DFT results

Calculations on MgNi2Sb (space group Fm-3m) with DFT (PBEsol) yield a formation energy from the elements of -0.25 eV per atom. Calculations on interstitial Cu in CdI2-type SiS2 (space group P-3m1) with the study of a defect (r2SCAN+rVV10, against HSE06's band edges) yield an E_f(defect) at EF = (EV + EC)/2 for the most favorable chemical potentials of 0.14 eV and an interstitial formation energy at mid-gap (elemental reference) of -0.05 eV. Calculations on TbDy (space group P-6m2) with DFT (r2SCAN) yield a density ρ of 8.25 g/cc and a density of states at the Fermi energy of 1.19 per eV per atom. Calculations on interstitial Pd in Mg2C (space group Fm-3m) with the study of a defect (r2SCAN, against HSE06's band edges) yield an E_f(defect) at EF = (EV + EC)/2 for the most favorable chemical potentials of 4.47 eV and an interstitial formation energy at mid-gap (elemental reference) of 2.74 eV. With r2SCAN, against HSE06's band edges, we obtain for a nitrogen-for-oxygen substitution (N_O) in YSc3O6 (space group Ia-3) a depth of the donor charge transition level from the CBM of 3.75 eV, a N defect level depth (deepest level) of 2.16 eV and an acceptor level position above Ev of 2.16 eV. Calculations on a (100) slab of ZnAl2GeN4 (space group Pmn2_1) with DFT (r2SCAN) yield a γ_surf of 2.21 J/m^2. Calculations on Eu4Bi2O (space group I4/mmm) with DFT (r2SCAN) (remark: the magnetic order is undecided) yield a maximum local magnetic moment of 6.84 μ_B, a Js of 1.58 T, a magnitude of the spin polarisation P at the Fermi energy of 100 % and an energy change from FM to the most stable non-FM ordering of 2 meV per magnetic atom. Calculations on Cs2CdSe2 (space group Ibam) with rev-vdW-DF2 yield a formation energy from the elements of -1.05 eV per atom. Calculations on YIrZn2 (space group Cmcm) with DFT (r2SCAN) yield a cell volume per atom of 17.9 Å^3/atom. With hybrid DFT (HSE06), we obtain for CdBe2Se3 (space group Cmc21) a calculated minimum direct band gap of 3.41 eV, a density ρ of 5.02 g/cc and a ΔE vs. competing phases of 30 meV per atom. With PBE0, we obtain for TlBa7(O2)8 (space group Fmm2) a maximum local magnetic moment of 0.30 μ_B and a Js of 0.03 T. Calculations on NdAsO4 (space group P21/c) with DFT (r2SCAN) yield a density ρ of 5.89 g/cc and a ΔE vs. competing phases of 8 meV per atom.